Computed values

gas-phase ion-pair dissociation e⁻ + SnF(NH₂)₂ → Sn(NH₂)₂⁺ + F⁻ + e⁻
functional: CCSD(T)//ωB97X-D3(BJ)
remark: not checked against measurements
thermochemical onset at 0 K: 8.31 eV

gas-phase dissociation Rh(hfac)(CO)2 → Rh(hfac)(CO) + CO, hfac: hexafluoroacetylacetonato
functional: r2SCAN-D4//ωB97X-D3(BJ)
remark: not checked against measurements
bond strength (BDE, 0 K): 2.49 eV

bulk HfF4 (C2/c), etch reaction HfF4(s) + 4 CH3OH(g) → Hf(OCH3)4(g) + 4 HF(g)
functional: HSE06-D3(BJ)//r2SCAN+rVV10
remark: only r2SCAN+rVV10 has a lab check's verdict
energy change of the overall reaction per etched atom: 4.08 eV

Ni₅Al₃ (Cmmm), O substituting for Al in an off-center position, Al 2b site, a < b
functional: LAK + defect scattering theory
remark: not checked against measurements
orientationally averaged specific residual resistivity (dilute limit): 38.1 μΩ cm per at.%

Sc3OsC4 (Immm), r2SCAN structure, axes a < b < c
functional: HSE06 hybrid DFT
ballistic conductance per unit area across the (001) plane: 0.119 ×10¹⁵ S/m²
ballistic conductance per unit area across the (100) plane: 0.298 ×10¹⁵ S/m²
ballistic conductance per unit area across the (010) plane: 0.629 ×10¹⁵ S/m²
ballistic conductance per unit area across the (110) plane: 0.438 ×10¹⁵ S/m²
ballistic conductance per unit area across the (101) plane: 0.290 ×10¹⁵ S/m²
ballistic conductance per unit area across the (011) plane: 0.594 ×10¹⁵ S/m²

cyclo[CH2CH2CH2CHCH] adsorbed on Si/Ti-terminated C54-TiSi2(131) (axes a < b < c)
functional: rev-vdW-DF2
remark: this method missed its lab check
chemisorption or physisorption energy (negative if bound): -1.27 eV
E_f (vs. CH₄(g), H₂(g)): 3.54 eV

clean Ru(0001), C atom (bonded to 3 H and S) of intact adsorbed MeSH, adsorbate coverage of 0.99 per nm²
functional: PBEsol ΔSCF on r2SCAN+rVV10 geometries
remark: not checked against measurements; at best metastable, as a reacted form is lower
core-level C 1s binding-energy shift (relative to C bonded to 3 H and S in gaseous MeSH, after adding the adsorbate-free surface's work function): -1.53 eV

Y-substituted wurtzite GaN (8.33% cation-site substitution), (0001) growth plane, 0% biaxial strain, disorder represented by a single quasi-random Ga₄₄Y₄N₄₈ supercell
functional: DFT (PBEsol)
remark: the same calculation in r2SCAN+rVV10 missed its lab check
basal-plane high-frequency permittivity ε∞,11, 3 ∥ c: 6.08
ε∞,∥: 6.25

CCCHCHCC(a) → CHCHCC(a) + C2(a) on the molybdenum (321) surface
functional: harmonic transition-state theory on optB88-vdW//rev-vdW-DF2
remark: the same calculation in rev-vdW-DF2 missed its lab check on barriers
log10 of the forward rate coefficient in s⁻¹ at 200 °C: 3.5
log10 of the forward rate coefficient in s⁻¹ at 300 °C: 5.2
log10 of the forward rate coefficient in s⁻¹ at 400 °C: 6.3
log10 kb (s⁻¹ per site, unit coverages) at 300 °C: 0.8

complexation equilibrium [Hg(H₂O)₆]²⁺ + C₂H₂N₃⁻ ⇌ [Hg(C₂H₃N₃)(OH)(H₂O)]⁺ + 4 H₂O in water, ligand, in any protonation state: 1,2,4-triazole
functional: ωB97M-V/SMD//B3LYP-D4 with no outer waters
remark: this method missed its lab check; the method's mean absolute error on like measurements is 8.1 log units
log10 of the association constant at 25 °C: 21.8
standard Gibbs energy of reaction (ΔrG°) at 25 °C: -124.5 kJ/mol

single molybdenum atom substituted into the tantalum lattice 2.2 Å beneath the (110) face
functional: rev-vdW-DF2
signed vertical distance of Mo above the clean slab's top atoms: -2.27 Å
off-site displacement of Mo: 0.02 Å
Mo–Ta NN distance: 2.71 Å
partial charge on Mo from Bader analysis: -0.48 e
maximal displacement magnitude among host atoms: 0.10 Å

gaseous Ru(acac)2, acac: acetylacetonato
functional: r2SCAN-D4//PBE0-D3(BJ)
singlet energy relative to the triplet: 74.4 kJ/mol

the gas-phase dissociation InH(NMe2) → InH + NMe2
functional: r2SCAN-D4//ωB97X-D3(BJ)
remark: not checked against measurements
bond strength (BDE, 0 K): 1.09 eV

methylated amorphous SiO2 (a model of SiOCH), with 2.8 Si-CH3 and 1.4 OH per nm², benzenethiol adsorbed, 1.45 nm² cell
functional: r2SCAN+rVV10
remark: one patch of a glass that a learned potential made; the slab may have a lower form
supercell dipole moment change due to adsorption, positive when the positive end points to the vacuum: -0.06 e Å
vibrational zero-point term in the adsorption energy: 0.03 eV
ΔS_ads^harm at 250 °C, 1 bar: -170 J/(mol K)

bixbyite In2O3 (Ia-3), P on In's site, C2-symmetric In site, charge +2, no free-carrier scattering, 1e20 defects/cm³
functional: PBEsol (partly with r2SCAN force constants) + T-matrix and Boltzmann transport
remark: the same calculation in r2SCAN missed its lab check on dopants that give free carriers; the defect's scattering is probably a little low
average phonon-defect scattering rate at 0.5 THz due to force-constant changes only: 0.38 ns⁻¹
average phonon-defect scattering rate at 1 THz due to force-constant changes only: 6.7 ns⁻¹
average phonon-defect scattering rate at 1.5 THz due to force-constant changes only: 49 ns⁻¹
average phonon-defect scattering rate at 2 THz due to force-constant changes only: 180 ns⁻¹
average phonon-defect scattering rate at 3 THz due to force-constant changes only: 170 ns⁻¹
average phonon-defect scattering rate at 4 THz due to force-constant changes only: 150 ns⁻¹

(0001)-oriented LaF₃ surface, ligand transfer F* + SiCl4 → Cl* + SiFCl3, which hands Cl to a top La atom (originally bonded to 9 F; already with 2 Cl in place of as many F), cell area 1.33 nm²
functional: HSE06-D3(BJ)//r2SCAN+rVV10
remark: not checked against measurements; other bonds change too
reaction energy from the separated reactants to the separated products: -0.64 eV
reaction energy to the adsorbed products, referenced to the separated reactants, excluding desorption: -1.39 eV
energy change on desorption of the gaseous product: 0.75 eV

bare NiSi(010), in the setting Pnma, whose b is the shortest axis, C atom (bonded to H, N and C, and to Si of the surface) of intact adsorbed pyridine, coverage 0.89 per nm²
functional: r2SCAN on r2SCAN+rVV10 geometries
remark: the thin slab distorts; the surface is metastable, as it has a lower form
ground-state QTAIM charge of C: -0.17 e
Bader charge on core-ionised C, counting the hole's positive charge: -0.93 e
adsorbate Bader electron gain in the core-hole state (overstates charge transfer): 0.65

interstitial O in amorphous In-Ga oxide (In:Ga = 1:1), at a site where it rests at charge 0 as a peroxide ion, with O bonded to Ga at 1.91 Å, In at 2.34 Å, and O bonded to In at 2.13 Å, In at 2.28 Å
functional: r2SCAN meta-GGA
remark: a learned potential made the glass; not checked against measurements, and a related check on crystals missed; the RPA puts such levels lower in energy; one site in one model; includes a lasting rearrangement of the glass
transition level (0/-2) below Ec: 1.04 eV

porous organosilicate glass (SiCOH) with a CH3:Si ratio of 2:3 (Si₂₇C₁₈O₄₅H₅₄ model), one Cl2 molecule, static geometry at the minimum-energy site of one simulation cell, centre 2.5 Å from the closest atom of the guest-free glass, closest contact Cl···H = 2.86 Å
functional: r2SCAN+rVV10
remark: the glass is a bond-switching model; for the intact gas, which may also react with the glass
ω_harm of the guest (highest mode, fixed host): 540 cm^-1
guest harm. vib. freq. (2nd highest, glass fixed): 80 cm^-1
3rd highest guest harmonic frequency in the frozen-host approximation: 80 cm^-1
4th highest harmonic frequency of the guest (host atoms fixed): 60 cm^-1
5th highest harmonic frequency of the guest (host atoms fixed): 40 cm^-1
6th highest harmonic frequency of the guest (host atoms fixed): 20 cm^-1

CH₃N(CH₃)CHO* + O* -> CH₃N(CH₃)CO* + OH* on Cu (111)
functional: rev-vdW-DF2
remark: not checked against measurements
ΔE of reaction with adsorbates at infinite separation: -0.16 eV

a-InGaZnO (In:Ga:Zn = 2:2:1), In atom (bonded to 5 O and 1 H; to 5 O without the defect; 2.22 Å from the defect) at interstitial H (charge -1; as H on metal; nearest metals In at 1.9 Å, In at 2.0 Å, In at 2.2 Å, Zn at 2.9 Å and Ga at 3.2 Å)
functional: LAK on r2SCAN geometries
remark: such values missed their lab check, which had only other elements; a learned potential made the glass; usually not the lowest form at this charge; the sign means little, as η is near 1
C_Q (e²qQ/h) of ¹¹⁵In: -156 MHz

diamond cubic Si (Fd-3m), interstitial Re, net spin 0 μB at charge +1 and 1 μB at charge 0
functional: HISS
mass-weighted lattice relaxation ΔQ between the +1 and 0 charge states: 0.42 amu^½ Å
maximum ionic displacement between the +1 and 0 charge states: 0.02 Å

CH₂OH* → CHOH* + H* on Al/Co-terminated CoAl(110)
functional: harmonic transition-state theory on r2SCAN+rVV10//rev-vdW-DF2
remark: the same calculation in rev-vdW-DF2 missed its lab check on barriers; the slab's lower magnetic state isn't used
log10 of the forward rate coefficient in s⁻¹ at 200 °C: 12.0
log10 of the forward rate coefficient in s⁻¹ at 300 °C: 12.2
log10 of the forward rate coefficient in s⁻¹ at 400 °C: 12.4
log10 kb (s⁻¹ per site, unit coverages) at 300 °C: 8.4

lanthanum- and germanium-doped Pca2_1 Hf₀.₅Zr₀.₅O₂ with the two dopants on 6.25% and 3.12% of the cation sites respectively and 1.56% of the O sites vacant for charge compensation, mechanically free, single SQS configuration Zr₁₅Hf₁₄La₂GeO₆₃, uniform polarization flip, spacer layers turn polar and polar layers turn into spacers
functional: r2SCAN+rVV10
remark: not checked against measurements; includes an atom's hop to another site
energy barrier to polarisation reversal, ΔEb: 32.8 meV per formula unit
energy of the switched state referenced to the as-built state, dopants staying on the same sites: -7.4 meV per formula unit
c-axis spontaneous polarization, half the polarization change on switching: 48.8 μC cm⁻²

a-InGaZnO (In:Ga:Zn = 3:2:1), O atom (bonded to 2 In, 1 Ga and 1 Zn; 3.96 Å from the defect) at interstitial H (charge -1; as H on metal; nearest metals In at 1.9 Å, In at 1.9 Å, Zn at 2.7 Å, In at 3.2 Å and In at 3.3 Å)
functional: HSE06 on r2SCAN geometries
remark: such values missed their lab check; a learned potential made the glass; usually not the lowest form at this charge; the sign means little, as η is near 1
¹⁷O quadrupole coupling constant (C_Q): 2.28 MHz

a-InGaZnO (In:Ga:Zn = 4:1:1), O atom (bonded to 2 In, 1 Ga and 1 Zn at 1.92 to 2.53 Å), defect-free, melt-quenched sample 4
functional: r2SCAN meta-GGA
remark: such values missed their lab check; a learned potential made the glass
¹⁷O quadrupole coupling constant (C_Q): 2.94 MHz
asymmetry parameter η of the electric field gradient tensor: 0.62

Al atom inserted into amorphous Na₂Si₂O₅, charge state 0, averaged over cells
functional: r2SCAN meta-GGA
remark: a learned potential made the glass; charge or spin leaves the guest in some cells; a saddle is unconfirmed
Bader charge of aluminum (Al) at the saddle point of the diffusion hop: 0.99 e
net spin moment at the migration saddle point: 1 μB
nearest-neighbor distance of Al at the transition state of migration: 1.79 Å
distortion energy of the amorphous matrix at the saddle point for migration: 6.04 eV

AlH3(N(CH3)3) adsorbed on Al/Ni-terminated NiAl(110) precovered with 22.4 Ni per nm², A = 0.94 nm²
functional: RPBE//rev-vdW-DF2
remark: the same calculation in rev-vdW-DF2 missed its lab check on clean surfaces; a bond is so stretched that an adsorbate may be little more than its pieces; an adsorbed state may be short-lived; it may split as it lands
chemisorption or physisorption energy (negative if bound): -1.99 eV
change in E_ads with respect to the pristine surface (positive = less strongly bound): -0.93 eV

Pca2₁ HfO₂ with 3.12% Ta on cation sites and 1.56% N on anion sites, unstressed, one Hf₃₁TaO₆₃N SQS, uniform polarization inversion, polar → tetragonal → reversed polar
functional: r2SCAN+rVV10
average displacement of the anions with respect to the cations: 0.571 Å
effective anion charge averaged over the switching path: -1.95 e

thermal ALD of Ni2Si on Ni-terminated δ-Ni2Si(100) (axes b < a < c) from NiCp2, then SiH3Cl, doses: 10 Pa for 2 s then 100 Pa for 10 s, with 5 s purges
functional: a mean-field microkinetic model on r2SCAN+rVV10//rev-vdW-DF2 (worse than guessing on published processes)
remark: this model missed its lab check; the model has no sink for the precursor's carbon, so any that stays limits growth; saturation is unsure, as dense layers rebuild the surface; no growth of Ni2Si, with solid C favoured; that may be false, as this functional puts deposition too far uphill
net growth per cycle (GPC) of Ni at 200 °C: 0.00 atoms/nm²
net growth per cycle (GPC) of Si at 200 °C: 0.00 atoms/nm²

low-density amorphous InGaZnO₄ (5.53 g/cm³), Zn atom (bonded to 4 O; 3.66 Å from the defect) at an O vacancy holding one H (charge +1; as H on metal; the missing O was bonded to 2 In and 1 Zn; nearest metals In at 1.9 Å, In at 2.0 Å, In at 3.2 Å, Zn at 3.4 Å and In at 3.4 Å)
functional: r2SCAN meta-GGA
remark: such values missed their lab check; a learned potential made the glass; includes a lasting rearrangement of the glass; the sign means little, as η is near 1
C_Q(⁶⁷Zn): -10.6 MHz
asymmetry parameter η of the electric field gradient tensor: 0.96

gas-phase reaction CH3CHNH → CH3CHN + H
functional: PBE0-D3(BJ)
molar enthalpy of reaction at 298 K: 363.0 kJ/mol
entropy of reaction at 298 K and 1 bar: 120 J/(mol K)